Calculated properties

[HSE06] IrThSb (Pnma): computed electronic band gap = 0.0 eV
[r2SCAN's bands fitted to HSE06's (with spin-orbit coupling)] Ga12CdCs4Sb6P4 (I-43m), temperature: 300, bands: hse06, doping: 19: Eg used (HSE06+SOC, < 0 for band overlap) = 1.36 eV
[optB88-vdW] BiLi2SbSe2S2 (R-3m): magnetic moment per atom = 0.0 μB per atom
[r²SCAN] Pd2Cu11Zn7 (P4/mmm), (001) surface, another cut: γ_surf = 1.4 J/m²
[r2SCAN, intrinsic part, bands filled at 300 K] PtTa2Se2 (I4/mmm): r2SCAN SHC = -128 ħ/e S/cm, σSH (r2SCAN, spin ∥ spin current) = 38 ħ/e S/cm
[HSE06] Hf2Ca2SrO7 (Cmc21): formation energy per atom = -3.4 eV per atom
[r²SCAN] strontium hafnate (Pnma): crystal density = 7.64 g/cc, decomposition energy ΔEd (compound minus competing phases) = -49 meV/atom, cohesion energy = 6.99 eV per atom; vs measured: density 7.6 g/cm³ (orthorhombic perovskite)
[r2SCAN+U] Li4Ge9O20 (I41/a): volume = 11 Å^3/atom
[HSE06, on the structure from r2SCAN, of the electrons alone, at long wavelengths] Gd2W3O12 (P213): real part of the refractive index = 1.581, Δn = 0.000
[HSE06] GaInTeO6 (P42nm): formation energy per atom = -1.4 eV per atom
[r²SCAN] Ga6In3Cu37Si6 (R3m): crystal density = 8.36 g/cc, decomposition energy ΔEd (compound minus competing phases) = 52 meV/atom, cohesion energy = 3.82 eV per atom, total DOS at the Fermi energy = 0.16 per eV per atom
[r²SCAN] ZrHfO(010) slab (P21/c): WF = 4.1 eV